DFT results

LDA gives Zr3SiO8 (I-42m) a shear modulus G of 53 GPa and a Young's modulus of elasticity of 147 GPa.
r²SCAN gives LaSnO (P4/nmm) a shear modulus G of 29 GPa and a Young's modulus of elasticity of 76 GPa.
r²SCAN gives LiZn3Ga (Cmcm) a shear modulus G of 40 GPa and a Young's modulus of elasticity of 100 GPa.
r²SCAN gives CdGeTeO6 (P312) a shear modulus G of 60 GPa and a Young's modulus of elasticity of 158 GPa.
r²SCAN gives SnV4O12 (C2) a shear modulus G of 23 GPa and a Young's modulus of elasticity of 59 GPa.
r²SCAN gives BaGa2As2O7 (R32) a shear modulus G of 20 GPa and a Young's modulus of elasticity of 55 GPa.
r²SCAN+rVV10 gives α-As2Te3 (C2/m) a shear modulus G of 18 GPa and a Young's modulus of elasticity of 45 GPa.
r²SCAN gives wilkmanite (trinickel tetraselenide) (C2/m) a shear modulus G of 37 GPa and a Young's modulus of elasticity of 97 GPa.
r²SCAN+rVV10 gives Sn5SbTe4 (R-3m) a shear modulus G of 25 GPa and a Young's modulus of elasticity of 64 GPa.
r²SCAN gives Ta2Fe3Ge (R-3m) a shear modulus G of 118 GPa and a Young's modulus of elasticity of 296 GPa.
r²SCAN+rVV10 predicts that Sr5Mo2N7 (P-1) has a shear modulus G of 36 GPa and a Young's modulus of elasticity of 92 GPa.
r²SCAN predicts that Li4IrO4 (I4/m) has a shear modulus G of 27 GPa and a Young's modulus of elasticity of 72 GPa.
r²SCAN gives CuMgInTe3 (Cm) a shear modulus G of 18 GPa and a Young's modulus of elasticity of 47 GPa.
r²SCAN gives Zr3Fe4Ge4 (Immm) a shear modulus G of 74 GPa and a Young's modulus of elasticity of 190 GPa.
r²SCAN predicts that ScAu4In (C2/m) has a shear modulus G of 32 GPa and a Young's modulus of elasticity of 88 GPa.
r²SCAN predicts that Ce2CO (I41/amd) has a shear modulus G of 71 GPa and a Young's modulus of elasticity of 174 GPa.